First-principles data

* O₆PrSbSr₂ [No. 14], Rb substituting for Sr, 25% Rb substitution: DFT (PBEsol) total spin moment ms of the cell 3 Bohr magnetons, highest spin moment of any atom 1.460 Bohr magnetons
* strontium carbonate [No. 44], Si substituting for C, on 1 of 8 sublattice sites: HSE06 hybrid DFT a-axis length 3.852 Å, unit cell dimension b 6.953 Å, cell length c 5.275 Å, average distance from the impurity site to the 3 nearest atoms 1.556 Å, volumetric strain based on volume per atom 2.160 %
* Hf₃Ni₂Zn₉ [No. 71]: DFT (PBEsol) heat of formation -0.25 eV atom⁻¹
* Mg2CdZnO4 [Cm], (010) surface, 5.0 Å film: HSE06 hybrid DFT theoretical minimum direct band gap 3.221 eV